With dielectric-dependent range-separated hybrid r2SCAN, we obtain for a single F atom adsorbed on a free-standing 2H-MoS2 monolayer at +4% biaxial strain (remark: a shallow level, mostly set by the cell's size; such values missed their lab check) a charge-state transition level (+/0) referenced to the VBM of 1.01 eV, a charge-state transition level (+/0) under the CBM of 0.75 eV and a vacuum-aligned ε(+1/0) of -5.36 eV.
With optB88-vdW//rev-vdW-DF2, we obtain for Ti(N(CH3)2)2Cl2 adsorbed on Al-terminated Al3Ti(110) precovered with 17.1 Al per nm² (1.4 nm² cell) (remark: the same calculation in rev-vdW-DF2 missed its lab check on clean surfaces) an adsorption energy (negative values indicate binding) of -0.97 eV and an E_ads − E_ads(clean surface), positive if weaker of 1.27 eV.
Calculations on an O atom (neighbours Ga at 2.03 Å (which has 5 O), In at 2.08 Å (4 O), In at 2.14 Å (6 O); 2.39 Å from the defect) at an O vacancy (charge +2; the missing O was bonded to 4 In; nearest metals In at 2.2 Å, In at 2.4 Å, In at 2.6 Å, In at 2.7 Å and In at 3.5 Å) in amorphous In-Ga oxide (In:Ga = 2:1) with LAK ΔSCF on r2SCAN geometries (remark: not checked against measurements; a learned potential made the glass; without the cell's charged background, about 0.2 eV higher per unit of positive charge) yield an O 1s chemical shift in binding energy, referenced to the average of all O sites in the defect-free film of -0.14 eV.
Calculations on an O vacancy near the interface of ZrO2/SiO2 on Si(001) (0.1 Å into the amorphous ZrO2 from interface 3, the second interface of SiO2 with ZrO2, at a site bonded to 1 Si + 2 Zr) with HISS (remark: one site in one model; a metastable level in HSE06; a lower structure may be missing; the same calculation in HSE06 missed its lab check) yield a thermodynamic transition level ε(+2/+1) relative to the Si valence band maximum of 1.25 eV.